Calculated properties

## monoclinic Al2LiNaSi4O12 in C2
DFT (PBEsol) results
formation energy from the elements: -2.87 eV per atom

## tetragonal Ni3CoSi8 in P4/mmm, iron substitutional on nickel (Fe_Ni) (site 1 of 2), 1/12 substitution
DFT (PBE) results
a: 3.815 Å
c lattice constant: 10.81 Å
average nearest-neighbor distance at the 8-coordinate dopant site: 2.313 Å
per-atom volume change ΔV/V_0: -0.640 %

## tetragonal AlIn2As3 in I-4m2, silicon substitutional on arsenic (Si_As) (next to 2 Al and 2 In), 1/15 substitution
DFT (PBEsol) results
substitutional energy: 1.73 eV

## orthorhombic Na3InO2 in Pmmm, cadmium substitutional on indium (Cd_In), 1/4 substitution
DFT (r2SCAN) results
substitutional energy: 0.20 eV

## HfS2, neutral sulfur-site vacancy (V_S) in a sheet, calculated in a cell of 36 atoms
DFT (PBEsol) results
work function: 5.74 eV

## monoclinic TiTaGeSi3 in C2
DFT (PBE) results
mean interatomic distance between tantalum and its 10 nearest neighbouring atoms: 2.732 Å

## tetragonal InSc3N4 in I4/mmm, germanium substitutional on indium (Ge_In), 1/4 substitution
DFT (PBEsol) results
substitutional energy: 0.50 eV

## monoclinic In4TeSeS2 in Cm, sheet, 1-layer-thick film
rev-vdW-DF2 results
remark: doubtful
E_vac − E_CBM: 4.50 eV

## trigonal MoTiS2Se2 in P3m1
DFT (LDA) results
DOS within ~0.4 eV of E_F: 0.288 states/eV per atom

## cubic Mn3Si in Fm-3m, (1 1 0) slab, 6.0-Å-thick slab
DFT (PBE) results
surface energy γ: 2.68 J/m2

## rhombohedral Ge4SSe2Te in R3m
PBE0@PBE results
theoretical largest spacing between adjacent energy levels near the Fermi level: 1.174 eV
theoretical gap between the highest occupied and lowest unoccupied levels: 1.174 eV

## monoclinic SnTiSSe3 in Cm, sheet, 3 layers thick
optB86b-vdW results
cleavage energy: 0.33 J/m2

## rhombohedral RbAsF6 in R-3, (11-20) slab, 3.9-Å-thick slab
DFT (PBE) results
surface energy γ: 0.08 J/m2

## orthorhombic MgSiN2 in Pna21, neutral Si vacancy, 32-atom cell
DFT (r2SCAN) results
total spin moment per cell: 4 Bohr magnetons
highest spin moment of any atom: 0.585 Bohr magnetons

## trigonal AlGaN2 in P3m1
PBE+D3(BJ) results
theoretical largest spacing between adjacent energy levels near the Fermi level: 2.614 eV
theoretical gap between the highest occupied and lowest unoccupied levels: 2.614 eV

## cubic TiSrO3 in Pm-3m, neutral oxygen-site vacancy (V_O), 40 atoms per supercell, pure elements as reference
DFT (PBE) results
remark: doubtful
formation enthalpy: 5.17 eV